Within PET-OMat-S (machine-learned potential), TiNiAl6 in C2/m is found to have a mean atomic volume of 15.0 Å³ per atom.